r2SCAN+rVV10 gives single Pt atom on a pristine 2D GaS sheet, one monolayer thick and freestanding (as adsorbed, periodic sheet model with 64 atoms) a highest occupied molecular orbital (HOMO) energy with respect to the vacuum on the atom's side of the sheet of -6.32 eV and an E_LUMO vs. vacuum level on the side with the atom of -4.33 eV.
r²SCAN predicts that an O atom (bonded to 2 In and 2 Ga; 3.13 Å from the defect) at an O vacancy holding two H (charge 0; as two H on metals; the missing O was bonded to 1 In, 1 Ga and 1 Zn; nearest metals Ga at 2.0 Å, Zn at 2.2 Å, In at 2.2 Å, Ga at 3.0 Å and Zn at 3.7 Å) in low-density a-InGaZnO4 (ρ = 4.75 g/cm³) (remark: such values missed their lab check; a learned potential made the glass) has an electric quadrupole coupling constant C_Q of the O-17 nucleus of 3.82 MHz and a quadrupolar asymmetry parameter η_Q of 0.09.
r²SCAN gives Be on Ga's site at the As core of the 90° Shockley partial in GaAs (F-43m) (Burgers vector 1/6⟨112⟩, line along ⟨110⟩, glide plane (111), core structure: glide set, with the double-period reconstruction, one defect per 16.0 Å of line) a d_min(Be–X) in bulk, X = any neighboring atom, charge state -1 of 2.29 angstrom and a Löwdin partial charge of Be in the bulk for the -1 charge state of 1.36 e.
ωB97M-V/SMD//B3LYP-D4 gives the Si(NH2)3-NHBH2 cluster model of SiBN at the first transition state of silicon–nitrogen bond scission by OH⁻ in water (3 further explicit waters, etchant at 1 mol/L, associative path; at this point: Si-O forms and H transfer) a Wiberg bond index (WBI) for the Si-N bond to the departing group of 0.62, an IAO charge on the central Si atom of 1.71 e, an IAO atomic charge on the departing N atom of -0.92 e and a Si-O Wiberg bond order (forming bond) of 0.22.